According to HSE06, Pb2La2ZnW2O12 (R-3) has an enthalpy of formation of -2.34 eV per atom.
According to r²SCAN, Cd3Hg2S4Te (Imm2) has an enthalpy of formation of -0.51 eV per atom.
At the SCAN level, HfTi7N8O4 (Imm2) (remark: doubtful: it includes the strain energy of another functional's geometry) shows an enthalpy of formation of -2.27 eV per atom.
According to SevenNet-l3i5 (machine-learned potential), LiCu2F6 (P321) has an enthalpy of formation of -1.80 eV per atom.
According to GGA-PBEsol, C12H8AuN5O3 (C2) (remark: doubtful: it includes the strain energy of another functional's geometry) has an enthalpy of formation of 0.02 eV per atom.
At the GGA-PBEsol level, PtCoSn (C2/m) shows an enthalpy of formation of -0.13 eV per atom.
At the TM level, C8Br8O2Te2 (P-1) (remark: doubtful: it includes the strain energy of another functional's geometry) shows an enthalpy of formation of 0.09 eV per atom.
According to LDA, WMo3S7Se (P3m1) (remark: doubtful: it includes the strain energy of another functional's geometry) has an enthalpy of formation of -1.02 eV per atom.
At the GGA-PBEsol level, ZnTiCl6 (R-3) shows an enthalpy of formation of -1.36 eV per atom.
According to GGA-PBEsol, Zn2HfPbO6 (R3) has an enthalpy of formation of -1.92 eV per atom.
According to r²SCAN, Au2InSn (R3m) has an enthalpy of formation of -0.14 eV per atom.
According to GGA-PBE, YMn2Ni3 (P6/mmm) has an enthalpy of formation of -0.18 eV per atom.